Calculated properties

crystal  theory  remark  energy change for attachment to the step from the lower terrace, relative to the terrace site [eV]
single Ir atom adsorbed at an A-type, square-microfaceted step of Cu(111)  r2SCAN+rVV10  the adatom is metastable, as it's lower once it enters or rearranges the surface  -1.344